Simulation summary

Crystal & Space group & Case & experimental value & Method & Remark & Result \\
\hline
Ce$_{2}$O$_{6}$Zr & P$\bar{3}$m1, trigonal & - & - & DFT (PBEsol) & doubtful & harmonic average of the effective mass of holes over crystal directions 2.160 m_e \\
Mg4Pd3Cu & Pmmm & - & - & DFT (r2SCAN) & - & cell volume per atom 15.6 Å^3/atom \\
Co$_{4}$NiSi$_{9}$W & R3m, rhombohedral & - & - & hybrid DFT (HSE06) & doubtful: it includes the strain energy of another functional's geometry & enthalpy of formation -0.26 eV atom⁻¹ \\
SnZnS2 & P3m1 & - & - & rev-vdW-DF2 & - & enthalpy of formation -0.59 eV atom⁻¹ \\
hexagonal yttrium oxide & P$\bar{3}$m1, trigonal & -2% uniaxial deformation along [11$\bar{2}$0] & unstrained Y2O3 (Ia-3): band gap = 5.6 eV (approximate) & hybrid DFT (HSE06) & - & computed direct band gap 6.064 eV; harmonic average of the effective mass of holes over crystal directions 0.897 m_e; E(ε) − E(0) 1.214 meV/atom; uniaxial stress (+ tensile, − compressive) -1.405 GPa \\
ZnCu3S4 & P-43m & - & - & CHGNet 0.3.0 (machine-learned potential) & - & cell volume per atom 18.3 Å^3/atom \\
ε-cobalt & P4$_{1}$32, cubic & biaxially strained by -2.4% in the (001) plane & unstrained Co (phase not stated): band gap = 0 eV (a metal, no gap) & PBEsol+DMFT & - & computed band-gap energy 0.00 eV \\
CdPb$_{4}$S$_{2}$Se$_{3}$ & R3m, rhombohedral & - & - & PET-OMat-S (machine-learned potential) & - & C$_{44}$ 23.57 GPa; isotropic Poisson ratio (VRH) 0.347; polycrystalline longitudinal sound velocity 3.095 km/s; transverse wave speed c$_{T}$ in a polycrystalline solid 1.496 km/s; elastic-constant Debye temperature T$_{D}$ 166.0 K \\
CaH$_{6}$IrNa & P4/nmm, tetragonal & biaxially strained by +1.6% in the (001) plane & - & DFT (PBEsol) & - & electron band mass 0.53 m_e \\
Sr2Mg2SiGa & P21/m & - & - & PET-OMAD-S (machine-learned potential) & - & lowest optical-branch frequency at the BZ center (negative for an imaginary mode) 77.64 cm-1 \\
Co$_{6}$MnV & P$\bar{6}$m2, hexagonal & - & - & DFT (PBEsol) & - & density ρ 9.399 g/cm³; nearest-neighbor distance averaged over all atoms 2.403 Å; lattice parameter along the a axis 4.893 Å; lattice constant c 3.915 Å; average Mn-site bond length (12 nearest neighbors) 2.427 Å \\
Mg2HfAsO6 & R3 & - & - & SevenNet-0 (machine-learned potential) & - & enthalpy of formation -2.41 eV atom⁻¹ \\